DFT (r2SCAN) gives Fe15ZnAl4 (space group P4/mmm, #123) a plasma frequency of 3.70 eV, an rms band velocity at the Fermi level of 3.87 ×10⁵ m/s, a ρλ of 16.1 ×10⁻¹⁶ Ω m², a min. plasma freq. of 3.31 eV, a largest intraband plasma frequency of 3.88 eV and a ρλ product along the best axis of 14.3 ×10⁻¹⁶ Ω m².
DFT (r2SCAN) gives CrB-type niobium monoboride a plasma frequency of 4.91 eV, an rms band velocity at the Fermi level of 6.82 ×10⁵ m/s, a ρλ of 14.4 ×10⁻¹⁶ Ω m², a min. plasma freq. of 4.20 eV, a largest intraband plasma frequency of 5.28 eV and a ρλ product along the best axis of 12.7 ×10⁻¹⁶ Ω m².
DFT (r2SCAN) predicts that MnPtGa (space group P-6m2, #187) has a plasma frequency of 6.01 eV, an rms band velocity at the Fermi level of 7.56 ×10⁵ m/s, a ρλ of 11.4 ×10⁻¹⁶ Ω m², a min. plasma freq. of 5.10 eV, a largest intraband plasma frequency of 6.42 eV and a ρλ product along the best axis of 10.7 ×10⁻¹⁶ Ω m².
DFT (r2SCAN) predicts that Co2RuGa3 (space group P4/mmm, #123) has a plasma frequency of 3.84 eV, an rms band velocity at the Fermi level of 4.87 ×10⁵ m/s, a ρλ of 17.4 ×10⁻¹⁶ Ω m², a min. plasma freq. of 3.55 eV, a largest intraband plasma frequency of 3.98 eV and a ρλ product along the best axis of 16.0 ×10⁻¹⁶ Ω m².
DFT (r2SCAN) predicts that Pd12Au3Ge (space group P4/mmm, #123) has a plasma frequency of 4.32 eV, an rms band velocity at the Fermi level of 3.32 ×10⁵ m/s, a ρλ of 10.5 ×10⁻¹⁶ Ω m², a min. plasma freq. of 4.26 eV, a largest intraband plasma frequency of 4.35 eV and a ρλ product along the best axis of 10.5 ×10⁻¹⁶ Ω m².
DFT (r2SCAN) gives LaAu2GaSi (space group P4/nmm, #129) a plasma frequency of 5.08 eV, an rms band velocity at the Fermi level of 7.33 ×10⁵ m/s, a ρλ of 15.2 ×10⁻¹⁶ Ω m², a min. plasma freq. of 4.49 eV, a largest intraband plasma frequency of 5.35 eV and a ρλ product along the best axis of 13.6 ×10⁻¹⁶ Ω m².
DFT (r2SCAN) predicts that Ba2PtInO6 (space group R-3m, #166) has a plasma frequency of 0.82 eV, an rms band velocity at the Fermi level of 0.88 ×10⁵ m/s, a ρλ of 69.7 ×10⁻¹⁶ Ω m², a min. plasma freq. of 0.69 eV, a largest intraband plasma frequency of 0.87 eV and a ρλ product along the best axis of 61.5 ×10⁻¹⁶ Ω m².
r2SCAN+U+rVV10 predicts that CuNiI4 (space group C2, #5) has a plasma frequency of 2.07 eV, an rms band velocity at the Fermi level of 2.66 ×10⁵ m/s, a ρλ of 34.0 ×10⁻¹⁶ Ω m², a min. plasma freq. of 1.88 eV, a largest intraband plasma frequency of 2.17 eV and a ρλ product along the best axis of 31.9 ×10⁻¹⁶ Ω m².